* Ag3AlF8 (space group C222): PET-MAD-S 1.6 (machine-learned potential) ΔE_f -2.07 eV per atom
* HfVO4 (space group #129): PBEsol V/N 9.6 Å³ per atom
* C8H6S2 (space group P21/c): TM (remark: doubtful: it includes the strain energy of another functional's geometry) ΔE_f 0.02 eV per atom
* Zr3VIn2C2 (space group #156): SevenNet-l3i5 (machine-learned potential) ΔE_f -0.60 eV per atom
* CsGdO2 (space group #194), +4.5% (0001) biaxial strain: PBEsol magnetization M 1.75 μB/atom
* Ba2OTe (space group P4/nmm): rSCAN lowest photon energy hν with α ≥ 10 μm⁻¹ 3.200 eV, reflectance at 589 nm 17.93 %, refractive index at a wavelength of 589 nm 2.469, extinction coefficient at 589 nm 0.003, refractive index at a wavelength of 193 nm 1.912, extinction coefficient at 193 nm 1.592
* Mg2SnCdSe4 (space group #12): r2SCANh calculated band gap 0.98 eV
* Ag2GeS3 (space group #36), ε = -3.6% along [010], all other strain components zero: r2SCAN strain energy 8.239 meV atom⁻¹, σ_uniaxial (tensile > 0) -3.210 GPa
* Cu2CdGeSe2Te2 (space group #42): HSE06 calculated min. direct gap 0.593 eV
* AlGa2N2P (space group #44): MS2 (remark: doubtful: it includes the strain energy of another functional's geometry) ΔE_f -0.57 eV per atom
* Ge4SnO5 (space group I4): r2SCAN calculated min. direct gap 1.024 eV
* SrO6Br2 (space group C2/c): HSE06 calculated min. direct gap 6.023 eV, G_VRH 16.04 GPa, Young's modulus (Voigt–Reuss–Hill average) 40.46 GPa, ν (Hill average) 0.262, speed of sound (longitudinal, polycrystalline) 3.632 km/s, isotropic aggregate V_S 2.063 km/s
* Sc3InN4 (space group #221), (001) biaxial strain, ε_∥ = +2%, ε_⊥ = 0: PBEsol calculated band gap 0.42 eV
* NaMnSi2O6 (space group #15), alternating spin-up and spin-down (001) planes: LAK calculated min. direct gap 1.534 eV
* AuSi (space group P63/mmc): HSE06 calculated band gap 0.00 eV
* CdHgOTe (space group P-4), -1.5% biaxial strain in the (001) plane: MACE-MPA-0+D3(BJ) (machine-learned potential) strain energy 0.447 meV atom⁻¹, average in-plane stress (tensile positive) -0.209 GPa
* PtRhNiAl3 (space group #99), uniaxial [110] strain of -1.2%: LDA D(E) averaged from about 0.2 eV below to about 0.2 eV above E_F 0.340 states/eV per atom
* TiMn2Pt (space group #123), AFM ↑↓↑↓: r2SCAN magnetization M 0.00 μB/atom
* LiRhSi2 (space group #11): HSEsol D(E) averaged from about 0.2 eV below to about 0.2 eV above E_F 0.190 states/eV per atom
* LuAsSb (space group #129), in the unit cell of CeAsSb: HSE12s+SOC (remark: doubtful) D(E) averaged from about 0.2 eV below to about 0.2 eV above E_F 0.552 states/eV per atom
* FeV2TeO5 (space group #8): rVV10 ρ 5.741 g/cm^3, mean nearest-neighbour distance 1.989 Å, a-axis lattice constant 13.17 Å, b lattice parameter 2.894 Å, unit cell dimension c 5.892 Å, β angle of the conventional unit cell 109.7 °
* PbVF6 (space group R-3m): HSE06 ΔE_f -2.86 eV per atom
* ThCu2As2 (space group P-3m1): PBEsol V/N 19.3 Å³ per atom
* Nb2Cu3Ir (space group #194): OFR2 D(E) averaged from about 0.4 eV below to about 0.4 eV above E_F 0.905 states/eV per atom
* SbAl4PAs4 (space group Imm2), at 2 GPa: r2SCAN D(E) averaged from about 0.2 eV below to about 0.2 eV above E_F 0.231 states/eV per atom
* IrRu7 (space group #225): r2SCAN ΔE_f 0.07 eV per atom
* V2MoZrN4 (space group P-6m2): PBEsol D(E) averaged from about 0.2 eV below to about 0.2 eV above E_F 0.595 states/eV per atom, G_VRH 179.5 GPa, Young's modulus (Voigt–Reuss–Hill average) 452.5 GPa, single-crystal elastic constant C11 507.6 GPa, single-crystal elastic constant C12 194.1 GPa, single-crystal elastic constant C13 203.8 GPa
* Zn2GaAl (space group C2/m), -2.4% biaxial strain in the (001) plane: r2SCAN V/N 15.0 Å³ per atom
* Ti3Co3Ge2Si (space group #189): PET-OMat-S (machine-learned potential) bulk modulus B_0 168 GPa
* HCoOCl (space group #186), FM configuration: MN15-L maximum spin magnetic moment on a single atom 2.760 μ_B
* Cu3Au-type PdCu3, uniaxial [001] strain of +2%: vdW-DF calculated band gap 0.00 eV [lab value: unstrained PdCu3 (Fm-3m): band gap = 0 eV (a metal, no gap)]
* Mg2Pt4AlGa3 (space group #15): r2SCAN V/N 16.7 Å³ per atom